DFT results

[r2SCAN meta-GGA] Ni2VAl [Fm-3m]: crystal density = 6.83 g/cc, E_hull (compound itself excluded from the hull) = 40 meV per atom, E_coh per atom = 4.79 eV/atom, D(E_F) = 0.76 per eV per atom
[r2SCAN meta-GGA] LaSmThAl6 [P6mm]: crystal density = 5.24 g/cc, E_hull (compound itself excluded from the hull) = 33 meV per atom, D(E_F) = 0.47 per eV per atom
[r²SCAN+rVV10] WN2 [P-6m2]: crystal density = 12.39 g/cc, E_hull (compound itself excluded from the hull) = 83 meV per atom, E_coh per atom = 6.44 eV/atom [lab value: WN2 (phase not stated): density 7.7 g/cm³ (298 K)]
[r²SCAN+rVV10] LiTcO2F4 [P-421m]: crystal density = 3.80 g/cc, E_hull (compound itself excluded from the hull) = -30 meV per atom, E_coh per atom = 4.46 eV/atom
[r2SCAN meta-GGA] Al5As4P [Cmc21]: crystal density = 3.45 g/cc, E_hull (compound itself excluded from the hull) = 8 meV per atom, E_coh per atom = 3.92 eV/atom
[r2SCAN meta-GGA] Zr3Co2RuSb3 [P3m1]: crystal density = 8.15 g/cc, E_coh per atom = 5.21 eV/atom, D(E_F) = 0.652 per eV per atom
[r²SCAN+rVV10] Ba3Nb8O13 [I4/mmm]: crystal density = 6.86 g/cc, E_hull (compound itself excluded from the hull) = 42 meV per atom, E_coh per atom = 6.82 eV/atom, D(E_F) = 0.21 per eV per atom
[r²SCAN+rVV10] Sb2Se2S [R-3m]: crystal density = 5.50 g/cc, E_hull (compound itself excluded from the hull) = 24 meV per atom, E_coh per atom = 3.09 eV/atom